When Nb<sub>14</sub>C<sub>6</sub>NTe<sub>7</sub>Se<sub>7</sub> in No. 150 is calculated with r2SCAN+rVV10, the cell volume per atom is 19 Å³/atom.

We ran r2SCAN+rVV10 on In<sub>19</sub>As<sub>14</sub>Te<sub>7</sub> in No. 157 and found that its cell volume per atom is 31 Å³/atom.

When ordered Ba<sub>2</sub>Hf<sub>0.5</sub>Ti<sub>0.5</sub>Se<sub>2</sub>S<sub>2</sub> in No. 65 is calculated with DFT (r2SCAN), the cell volume per atom is 28 Å³/atom.

We ran DFT (r2SCAN) on V<sub>5</sub>B<sub>6</sub> in No. 65 and found that its cell volume per atom is 9 Å³/atom.

We ran r2SCAN+U on Mg<sub>2</sub>VF<sub>6</sub> in No. 136 and found that its cell volume per atom is 11 Å³/atom.

When ScSnSbO6 in P42nm is calculated with DFT (r2SCAN), the cell volume per atom is 12 Å³/atom.

When Fe<sub>7</sub>AuB<sub>7</sub> in No. 63 is calculated with DFT (r2SCAN), the cell volume per atom is 9 Å³/atom.

When ordered Tl<sub>3</sub>CdBr<sub>1.5</sub>Cl<sub>3.5</sub> in No. 8 is calculated with r2SCAN+rVV10, the cell volume per atom is 29 Å³/atom.

When Ni<sub>5</sub>Pt<sub>4</sub> in No. 12 is calculated with DFT (r2SCAN), the cell volume per atom is 13 Å³/atom.

When CsCo<sub>3</sub>O<sub>6</sub> in No. 63 is calculated with DFT (r2SCAN), the cell volume per atom is 14 Å³/atom.

We ran DFT (r2SCAN) on Y<sub>5</sub>Ni<sub>2</sub> in No. 15 and found that its cell volume per atom is 26 Å³/atom.

We ran DFT (r2SCAN) on RuPdZnTe in No. 115 and found that its cell volume per atom is 20 Å³/atom.